MACE-MPA-0 (machine-learned potential) run on Pd2NiF8 (C2/m), (100) surface plane, 8.9 Å thick film (remark: not the ground state) finished: γ_surf = 1.0 J/m^2
r2SCAN+SOC run on Y3AuAl3Si2 (P-62m), (10-10) surface plane, 17.9 Å thick film finished: γ_surf = 1.1 J/m^2
MS-PBEl run on HfTi2Sb (Cmcm), (001) surface plane, 3.9 Å thick film (remark: doubtful: it includes the strain energy of another functional's geometry) finished: γ_surf = 1.8 J/m^2
DFT (PBEsol) run on VFe4Pt5 (P4/mmm), (110) surface plane, 7.6 Å thick film (remark: doubtful) finished: γ_surf = 2.6 J/m^2
r2SCAN meta-GGA run on Zr5Zn (P4/mmm), (110) surface plane, 8.9 Å thick film finished: γ_surf = 1.6 J/m^2
DFT (PBEsol) run on InGaNSb (Pmn21), (100) surface plane, 5.7 Å thick film finished: γ_surf = 0.5 J/m^2
DFT (PBEsol) run on PtCu3 (Pm-3m), (311) surface plane, 4.4 Å thick film finished: γ_surf = 2.1 J/m^2
SevenNet-0 (machine-learned potential) run on La2Al2Se (R-3m), (10-11) surface, 14.9 Å film finished: γ_surf = 1.0 J/m^2
HSE06 hybrid DFT run on BaAuGa (P213), (001) surface plane, 10.4 Å thick film (remark: doubtful: it includes the strain energy of another functional's geometry) finished: γ_surf = 0.7 J/m^2
r2SCAN+D3(BJ)-ATM run on Ba2ThCu2Se5 (C2/m), (010) surface, 6.3 Å film finished: γ_surf = 0.9 J/m^2
r2SCAN meta-GGA run on Ni3Sn4 (R-3m), (0001) surface plane, 8.7 Å thick film finished: γ_surf = 0.8 J/m^2
rev-vdW-DF2 run on Rb2ZrCl4Br2 (C2/m), (010) surface plane, 14.5 Å thick film (remark: doubtful: it includes the strain energy of another functional's geometry) finished: γ_surf = 0.1 J/m^2
DFT-LDA run on ordered In0.5Ga0.5Bi (I-42d), (110) surface plane, 9.2 Å thick film (remark: doubtful: it includes the strain energy of another functional's geometry) finished: γ_surf = 0.5 J/m^2
DFT-LDA run on Mg8In3 (C2/m), (100) surface, 9.6 Å film (remark: doubtful: it includes the strain energy of another functional's geometry) finished: γ_surf = 0.8 J/m^2
DFT (PBEsol) run on YPt2Al (P63/mmc), (11-20) surface plane, 10.8 Å thick film finished: γ_surf = 1.6 J/m^2
vdW-DF3-opt2 run on CdO (I4/m), (100) surface, 9.0 Å film (remark: doubtful: it includes the strain energy of another functional's geometry) finished: γ_surf = 0.5 J/m^2 [experiment: CdO (Fm-3m): mean surface energy = 0.5 J/m² (rough surface enthalpy from heat of dissolution of powder, heat of solution calorimetry)]
r2SCAN meta-GGA run on Zr2Pt2Ga (C2/c), (100) surface plane, 13.3 Å thick film finished: γ_surf = 2.0 J/m^2
DFT (PBEsol) run on SrCuMnSe3 (Cmcm), (110) surface plane, 11.2 Å thick film finished: γ_surf = 0.5 J/m^2
PET-OMat-S (machine-learned potential) run on Sc5Ir4In (P4/mmm), (110) surface plane, 6.6 Å thick film finished: γ_surf = 1.5 J/m^2
DFT (PBEsol) run on TaTi2Si3 (P2/m), (100) surface plane, 8.4 Å thick film finished: γ_surf = 2.0 J/m^2
HSE06 hybrid DFT run on In2Al3P3As2 (Cm), (010) surface plane, 6.1 Å thick film finished: γ_surf = 0.8 J/m^2
r2SCAN meta-GGA run on PdNiCu2 (R-3m), (11-20) surface plane, 5.2 Å thick film (remark: doubtful: it includes the strain energy of another functional's geometry) finished: γ_surf = 1.8 J/m^2
DFT (PBEsol) run on Ti3Zr2C2N3 (C2/m), (100) surface, 4.5 Å film finished: γ_surf = 4.1 J/m^2
HSE06 hybrid DFT run on NiAgSe3 (C2/m), (010) surface plane, 11.6 Å thick film (remark: doubtful: it includes the strain energy of another functional's geometry) finished: γ_surf = 0.8 J/m^2